compound; symmetry; case; measured; theory; remark; result
CSe2; Cmce; under an applied pressure of 6 GPa; -; PBEsol+SOC; -; calculated band gap 0.71 eV
B2S2O9; C2; at 1.5 GPa; -; HSE06+D3; -; calculated band gap 9.39 eV
SiH3BrClF; Pnma; -; -; rVV10; -; volume 17.4 Å³/atom
La4InGaN2; P-6m2; -; -; DFT-r2SCAN; without LO-TO splitting; highest zone-center phonon frequency 265 cm-1
RaAg2SiTe4; I222; -; -; DFT-r2SCAN; -; formation energy -0.62 eV/atom
dimorphite (As4S3); Pnma; +1% biaxial strain in the (001) plane, other dimensions held; -; SevenNet-0+D3(BJ) (machine-learned potential); doubtful: it relaxed to a cell whose proportions differ from the given one's by over 8%; "energy relative to the unstrained cell 0.456 meV/atom; mean in-plane stress, positive in tension 0.280 GPa"
h-BN; P63/mmc; -1.5% biaxial strain in the (0001) plane; unstrained BN (hexagonal, P63/mmc): band gap = 6.0 eV; GW (G0W0 from PBEsol); -; calculated band gap 5.26 eV
Ta5VRhNi; P1; -; -; DFT-HSE06; -; density of states within about 0.4 eV of the Fermi level 0.593 states/eV per atom